{"compound": "hydroxyl-covered (0001) plane of α-phase Al2O3 with 15.3 × 10¹⁴ bridging OH groups per cm²", "system": "ordered monolayer of the aminosilane C16H21NSi (O-H* + R-SiMe2(NMe2) → O-SiMe2R* + HNMe2, R = biphenyl-4-yl), molecular coverage 2.04 nm⁻², 2 per periodic cell", "method": "optB88-vdW on rev-vdW-DF2 geometries", "remark": "not checked against measurements", "monolayer formation energy per molecule from the uncoated substrate and the vapor (negative values favorable) [eV]": -1.25}